Simulation summary

Crystal  Functional  Remark  Thermochemical threshold energy at 0 K [eV]
gas-phase dissociative ionization e⁻ + ScCp2 → ScCp + Cp⁺ + 2 e⁻  ωB97M-V//ωB97X-D3(BJ)  not checked against measurements  12.88